Simulation summary

r2SCAN+rVV10 predicts that C14H14N2O4Zn (P-1) has a mean Bader basin volume (N) of 13.0 Å³, a mean Bader basin volume (H) of 6.3 Å³, a mean Bader basin volume (Zn) of 9.5 Å³, a mean Bader basin volume (C) of 9.6 Å³ and a mean Bader basin volume (O) of 16.0 Å³.

r2SCAN predicts that Ca2Ni4ZnAs3 (P-4m2) has a mean Bader basin volume (Ca) of 12.8 Å³, a mean Bader basin volume (Ni) of 14.2 Å³, a mean Bader basin volume (Zn) of 14.4 Å³ and a mean Bader basin volume (As) of 20.6 Å³.

r2SCAN gives LaCuAuIn (F-43m) a mean Bader basin volume (La) of 20.7 Å³, a mean Bader basin volume (Cu) of 18.7 Å³, a mean Bader basin volume (Au) of 25.7 Å³ and a mean Bader basin volume (In) of 22.3 Å³.

r2SCAN gives Pt6NiLa2B (R-3m) a mean Bader basin volume (La) of 20.0 Å³, a mean Bader basin volume (Ni) of 12.4 Å³, a mean Bader basin volume (Pt) of 20.6 Å³ and a mean Bader basin volume (B) of 5.4 Å³.

r2SCAN predicts that Sn6Rh4Sc (I-42m) has a mean Bader basin volume (Sc) of 13.3 Å³, a mean Bader basin volume (Rh) of 20.4 Å³ and a mean Bader basin volume (Sn) of 22.2 Å³.

r2SCAN+rVV10 predicts that Fr2S3 (Cmc2_1) has a mean Bader basin volume (Fr) of 41.9 Å³ and a mean Bader basin volume (S) of 30.5 Å³.

r2SCAN+U gives TlPuO4 (P21/c) a mean Bader basin volume (Tl) of 28.3 Å³, a mean Bader basin volume (Pu) of 13.6 Å³ and a mean Bader basin volume (O) of 14.7 Å³.

r2SCAN+rVV10 gives C6H6IN (P3_2) a mean Bader basin volume (C) of 10.9 Å³, a mean Bader basin volume (H) of 5.8 Å³, a mean Bader basin volume (N) of 15.4 Å³ and a mean Bader basin volume (I) of 43.7 Å³.

r2SCAN gives Ni9ZrLa2 (R-3m) a mean Bader basin volume (La) of 19.1 Å³, a mean Bader basin volume (Zr) of 14.4 Å³ and a mean Bader basin volume (Ni) of 13.3 Å³.

r2SCAN gives IrBaTl2O6 (Pmn2_1) a mean Bader basin volume (Tl) of 19.0 Å³, a mean Bader basin volume (Ba) of 23.7 Å³, a mean Bader basin volume (Ir) of 11.5 Å³ and a mean Bader basin volume (O) of 12.6 Å³.

r2SCAN gives In4ZnPd2 (R-3m) a mean Bader basin volume (Pd) of 21.7 Å³, a mean Bader basin volume (Zn) of 17.4 Å³ and a mean Bader basin volume (In) of 22.2 Å³.

r2SCAN+rVV10 predicts that AuPClF3 (Pnma) has a mean Bader basin volume (Au) of 25.8 Å³, a mean Bader basin volume (P) of 7.1 Å³, a mean Bader basin volume (Cl) of 28.9 Å³ and a mean Bader basin volume (F) of 15.0 Å³.

r2SCAN gives Ti2PdAu2 (Cmcm) a mean Bader basin volume (Ti) of 10.7 Å³, a mean Bader basin volume (Pd) of 20.2 Å³ and a mean Bader basin volume (Au) of 20.3 Å³.

r2SCAN predicts that Ta3Ca2Ba5O15 (I4/m) has a mean Bader basin volume (Ba) of 23.0 Å³, a mean Bader basin volume (Ca) of 10.8 Å³, a mean Bader basin volume (Ta) of 9.0 Å³ and a mean Bader basin volume (O) of 14.1 Å³.

r2SCAN+U predicts that W2AlNiO8 (P1) has a mean Bader basin volume (Ni) of 8.6 Å³, a mean Bader basin volume (Al) of 3.3 Å³, a mean Bader basin volume (W) of 9.2 Å³ and a mean Bader basin volume (O) of 11.7 Å³.

r2SCAN predicts that V5Se2S2 (C2/m) has a mean Bader basin volume (V) of 11.3 Å³, a mean Bader basin volume (Se) of 25.6 Å³ and a mean Bader basin volume (S) of 21.9 Å³.